DFT results

Within r²SCAN+rVV10, the Au interstitial (Auᵢ) in 2H-molybdenum diselenide (space group P6₃/mmc) (remark: the spin is unsure; a lower state may be missing) is found to have a number of unpaired electrons in the +1 charge state of 0.0, a number of unpaired electrons in the 0 charge state of 1 and a local magnetic moment on the Au atom in charge state 0, within its PAW sphere of 0.10 Bohr magnetons.

A substitutional vanadium impurity at the Nb site in ferroelectric LN was studied in r2SCAN, where its number of unpaired electrons in the -3 charge state equals 3, its local magnetic moment on the V atom in charge state +3, within its PAW sphere equals -0.04 Bohr magnetons, its local magnetic moment on the V atom in charge state -1, within its PAW sphere equals 0.93 Bohr magnetons, its local magnetic moment on the V atom in charge state -2, within its PAW sphere equals 1.69 Bohr magnetons and its local magnetic moment on the V atom in charge state -3, within its PAW sphere equals 2.05 Bohr magnetons.